Calculated properties

orthorhombic B1 Cl3 Cs1 (Pnnm) / r2SCAN+rVV10 / electron effective mass m_e* along the a direction 0.70 mₑ / m_e* along b 0.76 mₑ / c-axis electron effective mass 0.95 mₑ
monoclinic Ag1 F5 Rb1 Y1 (C2/c) / r²SCAN / m_e* along b 0.63 mₑ / m_e* at 2° from [101] 0.64 mₑ / m_e* at 7° from [10−1] 0.68 mₑ
YAg2F5 (Pnma) / r²SCAN / m_e* along b 0.49 mₑ / electron effective mass m_e* along the a direction 0.52 mₑ / c-axis electron effective mass 0.54 mₑ
monoclinic Cl6 Mn1 Ti1 Tl1 (Cc) / r2SCAN+U+rVV10 / m_e* along b 7.8 mₑ / electron effective mass m_e* along the a direction 12 mₑ / c-axis electron effective mass 16 mₑ
tetragonal Ba1 Br4 Fe1 (I4_122) / r2SCAN+U+rVV10 / electron effective mass in the ab plane 32 mₑ
monoclinic Gd3 O8 Re1 (P2_1/c) / r²SCAN / m_e* at 27° from [101] 1.6 mₑ / m_e* along b 2.7 mₑ / m_e* at 12° from [10−1] 22 mₑ
orthorhombic Be1 Mn1 Rb2 S4 (Fddd) / r2SCAN+rVV10 / m_e* along b 2.6 mₑ / electron effective mass m_e* along the a direction 4.3 mₑ / c-axis electron effective mass 9.9 mₑ
orthorhombic La3 Sc1 Se6 (Cmc2_1) / r2SCAN+rVV10 / electron effective mass m_e* along the a direction 1.3 mₑ / c-axis electron effective mass 1.6 mₑ / m_e* along b 13 mₑ